First-principles data

PW6B95-D3(BJ)//ωB97X-D3(BJ) predicts that the gas-phase oxidative addition Ir(acac)(cod) + NH3 → IrH(acac)(NH2)(cod) (acac: acetylacetonate, cod: 1,5-cyclooctadiene) (remark: the same calculation in ωB97M-V missed its lab check on activation energies) has a Δ‡H at 298 K (singlet PES, referenced to separated reactants) of 146.0 kJ mol⁻¹.
PW6B95-D3(BJ)//ωB97X-D3(BJ) predicts that the gas-phase reaction Al(CH3CH(CH3)O)(CH3)2 + HOSiH2OSiH2OH → Al(OSiH2OSiH2OH)(CH3)2 + CH3CH(CH3)OH (path: proton relay through the neighboring OH; second reactant: a molecular model of a pair of neighbouring silanols; surface modeled: silica) (remark: not checked against measurements; the saddle lies below the separated products; the direct proton transfer may be lower) has a Δ‡H at 298 K (singlet PES, referenced to separated reactants) of -101.2 kJ mol⁻¹.
r2SCAN-D4//PBE0-D3(BJ) predicts that the gas-phase reaction SiMe2(NMe2)2 + H2O → SiMe(NMe2)2(OH) + CH4 (remark: not checked against measurements; the barrier from the reactants' complex may be much higher) has a one-step activation enthalpy at 298 K relative to the separated reactants of 169.9 kJ mol⁻¹.
ωB97M-V predicts that the gas-phase reaction Ir(iPr-amd)(chd) + NH3 → Ir(NH2)(chd) + HiPr-amd (chd: 1,3-cyclohexadiene, iPr-amd: N,N'-diisopropylacetamidinato) (remark: not checked against measurements; the saddle lies below the separated products; the barrier from the reactants' complex may be much higher) has a one-step activation enthalpy at 298 K relative to the separated reactants of 28.2 kJ mol⁻¹, a one-step Gibbs free energy barrier at 298 K and 1 bar relative to the separated reactants of 79 kJ mol⁻¹, a one-step Gibbs free energy barrier at 500 K and 1 bar relative to the separated reactants of 113 kJ mol⁻¹, a one-step Gibbs free energy barrier at 700 K and 1 bar relative to the separated reactants of 147 kJ mol⁻¹ and a ΔS_act at 298 K, 1 bar (one step, reactants at infinite separation) of -170 J/(mol K).
PBE0-D3(BJ)//ωB97X-D3(BJ) predicts that the gas-phase reaction Si(CH3)3(OCH3) + Si(NH2)(OSiH3)3 → Si(CH3)3(NH2) + Si(OCH3)(OSiH3)3 (second reactant: a molecular model of an amino group on oxide; surface modeled: silicon oxynitride) (remark: not checked against measurements) has a Δ‡H at 298 K (singlet PES, referenced to separated reactants) of 72.1 kJ mol⁻¹.
optB88-vdW//PBE0-D3(BJ) gives the gas-phase reaction Al(CH3CH(CH2)CH3)2Cp → Al(CH3CH(CH2)CH3)(CH3)Cp + CH3CHCH2 (remark: the same calculation in ωB97M-V missed its lab check on main-group barriers; a bond opens before this saddle, over an unknown barrier) an activation enthalpy at 298 K (one step) of 148.8 kJ mol⁻¹.
PBE0-D3(BJ)//ωB97X-D3(BJ) predicts that the ReCl4 + HCl abstraction channel of the gas-phase H + ReCl5 reaction (remark: the same calculation in ωB97M-V missed its lab check on activation energies; strong spin-orbit coupling is left out) has an enthalpy of activation at 298 K relative to the separated reactants on the quartet path of 19.7 kJ mol⁻¹.
ωB97M-V//PBE0-D3(BJ) gives the gas-phase reaction GeMe3(NHMe) → GeHMe3 + HN=CH2 (remark: not checked against measurements) an enthalpy of activation at 298 K (one step) of 315.1 kJ mol⁻¹, a one-step activation free energy at 298 K and 1 bar of 320 kJ mol⁻¹, a one-step activation free energy at 500 K and 1 bar of 323 kJ mol⁻¹ and a one-step activation free energy at 700 K and 1 bar of 325 kJ mol⁻¹.
ωB97M(2)//PBE0-D3(BJ) predicts that the gas-phase reaction MoEt5 → MoHEt4 + C2H4 (remark: not checked against measurements) has an enthalpy of activation at 298 K (one step) of 94.9 kJ mol⁻¹.
r2SCAN-D4//ωB97M-V gives the gas-phase reaction WBr5 + H2 → WHBr4 + HBr (remark: not checked against measurements; spin-orbit coupling is treated only roughly) a one-step activation enthalpy at 298 K relative to the separated reactants of 83.4 kJ mol⁻¹.
ωB97M-V//ωB97X-D3(BJ) gives the gas-phase reaction MoOF4 + SiH(OSiH3)3 → Mo(Si(OSiH3)3)(OH)F4 (second reactant: a molecular model of a hydride; surface modeled: silica) (remark: not checked against measurements) a Δ‡H at 298 K (singlet PES, referenced to separated reactants) of 214.7 kJ mol⁻¹.
PBE0-D3(BJ) predicts that the gas-phase reaction GeMe3(OiPr) → GeHMe3 + Me2CO (remark: not checked against measurements) has an enthalpy of activation at 298 K (one step) of 237.8 kJ mol⁻¹ and a single-step entropy of the transition state relative to the reactants at 298 K and 1 bar of -14 J/(mol K).
CCSD(T)//PBE0-D3(BJ) gives the gas-phase reaction SiF2(CH3)2 → SiF(CH2)(CH3) + HF (remark: the same calculation in ωB97M-V missed its lab check on main-group barriers; the saddle lies below the separated products) an activation enthalpy at 298 K (one step) of 374.1 kJ mol⁻¹.
PBE0-D3(BJ) gives the gas-phase reaction SnMe3(OEt) → SnMe3(OH) + C2H4 (remark: not checked against measurements) an enthalpy of activation at 298 K (one step) of 248.6 kJ mol⁻¹ and a single-step entropy of the transition state relative to the reactants at 298 K and 1 bar of 5 J/(mol K).
r2SCAN+rVV10//PBE0-D3(BJ) predicts that the gas-phase reaction SiF2(CH3)2 → SiF2CH2 + CH4 (remark: the same calculation in ωB97M-V missed its lab check on main-group barriers) has an activation enthalpy at 298 K (one step) of 366.0 kJ mol⁻¹.
r2SCAN-D4//PBE0-D3(BJ) gives the gas-phase reaction RhCl(CO)2 + H2 → RhH(CO)2 + HCl (remark: not checked against measurements; the saddle lies below the separated products; a lower saddle may have been missed; oxidative addition wasn't searched) a one-step activation enthalpy at 298 K relative to the separated reactants of 36.9 kJ mol⁻¹.
PW6B95-D3(BJ)//ωB97X-D3(BJ) predicts that the gas-phase reaction CH3CH2OH + SiH(NH2)3 → H2 + Si(NH2)3(OCH2CH3) (second reactant: a molecular model of a hydride on nitride; surface modeled: silicon nitride) (remark: not checked against measurements) has a Δ‡H at 298 K (singlet PES, referenced to separated reactants) of 101.8 kJ mol⁻¹.
PBE0-D3(BJ) predicts that the gas-phase reaction La(NEt2)3 + NH3 → La(NH2)(NEt2)2 + HNEt2 (remark: not checked against measurements; the saddle lies below the separated products; the reactants first form a complex; the barrier from the reactants' complex may be much higher) has a one-step activation enthalpy at 298 K relative to the separated reactants of -47.7 kJ mol⁻¹ and a ΔS_act at 298 K, 1 bar (one step, reactants at infinite separation) of -153 J/(mol K).
RPBE//PBE0-D3(BJ) predicts that the gas-phase reaction Mo((CH3)3CN)2(N(CH3)2)2 → MoH((CH3)3CN)2(N(CH3)2) + CH3NCH2 (remark: the same calculation in ωB97M-V missed its lab check on main-group barriers) has an activation enthalpy at 298 K (one step) of 197.0 kJ mol⁻¹.
ωB97M(2)//ωB97M-V gives the gas-phase reaction AlBr3 + H2S → AlBr2(SH) + HBr (remark: not checked against measurements; the saddle lies below the separated products; the barrier from the reactants' complex may be much higher) a one-step activation enthalpy at 298 K relative to the separated reactants of 22.4 kJ mol⁻¹.
optB88-vdW//PBE0-D3(BJ) gives the gas-phase reaction Al(CH3)ClF → AlCl + CH3F (remark: the same calculation in ωB97M-V missed its lab check on main-group barriers) an activation enthalpy at 298 K (one step) of 385.4 kJ mol⁻¹.
r2SCAN-D4//PBE0-D3(BJ) gives the gas-phase reaction V(NEtMe)4 → V(NHMe)(NEtMe)3 + C2H4 (remark: not checked against measurements) an enthalpy of activation at 298 K (one step) of 253.5 kJ mol⁻¹.
ωB97M(2)//ωB97M-V predicts that the gas-phase reaction AsH2I → AsH + HI (remark: not checked against measurements; the products need a change of spin) has an enthalpy of activation at 298 K (one step) of 229.0 kJ mol⁻¹.
r2SCAN-D4//PBE0-D3(BJ) predicts that the gas-phase reaction SiCl3(OiPr) → SiHCl3 + Me2CO (remark: not checked against measurements) has an enthalpy of activation at 298 K (one step) of 271.3 kJ mol⁻¹.
ωB97M-V//ωB97X-D3(BJ) predicts that the gas-phase abstraction Co(tmeda)Cl2 + H → Co(tmeda)Cl + HCl (tmeda: tetramethylethylenediamine) (remark: this method missed its lab check on activation energies; the saddle lies below the separated products) has a transition-state enthalpy relative to the separated reactants at 298 K for the triplet pathway of -52.9 kJ mol⁻¹.
CCSD(T)//PBE0-D3(BJ) gives the gas-phase reaction GeH3Ph → GeH2 + C6H6 (remark: not checked against measurements) an enthalpy of activation at 298 K (one step) of 234.2 kJ mol⁻¹.
PBE0-D3(BJ) gives the gas-phase reaction TeH(SH) → Te + H2S (remark: not checked against measurements; the products need a change of spin) an enthalpy of activation at 298 K (one step) of 130.9 kJ mol⁻¹ and a single-step entropy of the transition state relative to the reactants at 298 K and 1 bar of -4 J/(mol K).
r2SCAN-D4//ωB97X-D3(BJ) gives the gas-phase silylation reaction NbCl5 + SiH2Cl2 → Nb(SiHCl2)Cl4 + HCl (remark: not checked against measurements) a Δ‡H at 298 K (singlet PES, referenced to separated reactants) of 116.6 kJ mol⁻¹.
r2SCAN-D4//PBE0-D3(BJ) predicts that the gas-phase reaction SnCl3(NiPr2) → SnCl3(NHiPr) + propene (remark: not checked against measurements) has an enthalpy of activation at 298 K (one step) of 231.7 kJ mol⁻¹.
ωB97M-V//ωB97X-D3(BJ) predicts that the gas-phase ligand exchange Cu(dmap)2 + Si2H6 → CuH(dmap) + CH3N(CH3)CH2CH(CH3)OSiH2SiH3 (dmap: 1-dimethylamino-2-propoxide) (remark: not checked against measurements; the saddle lies below the separated products) has an enthalpy of activation at 298 K (doublet pathway, from separated reactants) of 15.5 kJ mol⁻¹.
ωB97M-V//PBE0-D3(BJ) gives the gas-phase reaction Sn(dmap)2 + H2O → Sn(OH)(dmap) + Hdmap (dmap: 1-dimethylamino-2-propoxo) (remark: not checked against measurements; the saddle lies below the separated products; the barrier from the reactants' complex may be much higher) a one-step activation enthalpy at 298 K relative to the separated reactants of 33.9 kJ mol⁻¹, a one-step Gibbs free energy barrier at 298 K and 1 bar relative to the separated reactants of 80 kJ mol⁻¹, a one-step Gibbs free energy barrier at 500 K and 1 bar relative to the separated reactants of 112 kJ mol⁻¹ and a one-step Gibbs free energy barrier at 700 K and 1 bar relative to the separated reactants of 144 kJ mol⁻¹.
PBE0-D3(BJ)//ωB97X-D3(BJ) predicts that the gas-phase reaction Ru(EtCp)2 + Si(OH)(NH2)3 → Ru(OSi(NH2)3)(EtCp) + EtCpH (second reactant: a molecular model of a silanol on nitride; surface modeled: silicon nitride; EtCpH: 1-ethylcyclopentadiene) (remark: not checked against measurements; the saddle lies below the separated products; another of the model's groups binds in the highest saddle, which may lie too low; part of the path wasn't followed, so the barrier may be higher) has a Δ‡H at 298 K (singlet PES, referenced to separated reactants) of 154.9 kJ mol⁻¹.